Computed values

Task: estimate the HSE06@PBE result for the trigonal YLuO₃(11-20) surface [P3m1] (7.2 Å film).
Answer: calculated minimum direct band gap 4.519 eV

Q: What does PET-MAD-S 1.6 (machine-learned potential) give for a substitutional Al impurity at the Sn site (AlSn) (next to 1 Si and 3 Sn) in monoclinic ordered Sn₀.₄Si₀.₆ [C2/m] (1 in 12)?
A: The ΔE_sub is -0.23 eV.

Task: estimate the GLLB-SC result for monoclinic HfS₃ [P2₁/m].
Answer: hole effective mass mh* harmonically averaged over directions 0.711 m_e

Q: What does TPSS give for a substitutional Ag impurity (AgCu) in Cu (1 in 27)?
A: The density of states within about 0.4 eV of the Fermi energy is 0.295 states/eV per atom.

Q: What does LAK give for a substitutional S impurity at the Se site (SSe) (site 3 of 4) in monoclinic HfSn₃Se₈ [P2/m] (1 in 16)?
A: The density of states within about 0.4 eV of the Fermi energy is 0.037 states/eV per atom.

Task: estimate the PET-OMat-S+D3(BJ) (machine-learned potential) result for a neutral In interstitial in In5P3AsSb [Cm] (30-atom cell, from the pure elements).
Answer: defect formation enthalpy ΔHf 1.93 eV

Q: What does DFT-PBEsol give for a substitutional Au impurity at the Co site (AuCo) in tetragonal Fe₆CoPt [P4/mmm] (1 in 4)?
A: The lattice parameter along the a axis is 4.048 angstrom, the c-axis lattice parameter is 5.871 angstrom, the ⟨d⟩ from the doped site to its 8 NNs is 2.536 angstrom and the relative change in volume per atom is 2.050 %.

Task: estimate the PET-OMat-S (machine-learned potential) result for the (100) surface of HfTiSi2 [Pmn21] (7.4 Å film).
Answer: E_surf 1.85 J/m2

Q: What does DFT-PBEsol give for the monoclinic NbTe₂(0 1 0) surface (5.4 Å film)?
A: The calculated Eg is 0.00 eV.
Experimentally, bulk NbTe2 (C2/m) has a band gap of 0 eV (a metal, no gap).

Task: estimate the DFT-PBEsol result for the neutral Li vacancy (VLi) (4-fold site) in rhombohedral Li₂AuAlAs₂ [R3m] (24-atom cell).
Answer: maximum host-atom displacement 0.317 angstrom

Q: What does PW91 give for the neutral S vacancy (VS) (site 2 of 3) in a sheet of WSSe (27-atom cell) (remark: doubtful)?
A: The ionization potential (IP) is 5.57 eV.

Task: estimate the DFT-PBEsol result for cubic TaW₃C₄ [Pm-3m].
Answer: incompressibility 380 GPa

Q: What does DFT-PBEsol give for a (010) film of Cd₂SnO₄ (about 10 Å thick, with Ge for the outermost Cd)?
A: The E_vac − E_CBM is 4.57 eV.

Task: estimate the PBE+D3(BJ) result for I substituting for Se (site 2 of 3) in WMoSSe3 [P3m1] (1 in 12).
Answer: ΔE_sub 1.76 eV

Q: What does PBE+D3(BJ) give for the δ-H₄NBr(1 1 0) surface (8.4 Å film)?
A: The E_vac − E_CBM is 1.83 eV.

Task: estimate the PET-OMat-S (machine-learned potential) result for a substitutional Mn impurity (Mn_V) in body-centered cubic V (1 in 32).
Answer: ΔE_sub -0.71 eV

Task: estimate the DFT (r2SCAN) result for the neutral Sn vacancy (VSn) (site 6 of 7) in trigonal ordered Sn₀.₈₇₅Si₀.₁₂₅ [P3m1] (32-atom cell).
Answer: calculated gap between the highest occupied and lowest unoccupied levels 0.000 eV

Task: estimate the PET-MAD-S 1.6 (machine-learned potential) result for Al4PSbAs2 [Cm].
Answer: formation enthalpy -0.51 eV atom⁻¹

Q: What does DFT-PBE give for CdZnSn2O6 [R3]?
A: The volume per atom is 12.9 Å^3/atom.

Q: What does DFT-PBEsol give for the orthorhombic GaSbP₂(1 0 0) surface [Ima2] (9.6 Å film)?
A: The E_surf is 0.74 J/m2.

Task: estimate the DFT (r2SCAN) result for the orthorhombic Na₃PN₂O₆(0 1 0) surface [Imm2] (10.5 Å film).
Answer: E_surf 0.25 J/m2

Q: What does DFT (LDA) give for the (001) surface of Ni3Sn2Sb2 [C2/m] (15.1 Å film)?
A: The work function Φ is 4.43 eV.

Q: What does DFT-PBE give for orthorhombic Na₄Li₂MnBrCl₇ [Pmm2] (far pair)?
A: The M_tot per cell is 10 μB, the largest on-site spin moment is 4.368 μB and the E_int of the pair (< 0 for attraction) is 0.013 eV.

Task: estimate the Stillinger-Weber (force field) result for Cd2Hg6SeSTe6 [R3m].
Answer: θD from the mean sound velocity 159.4 K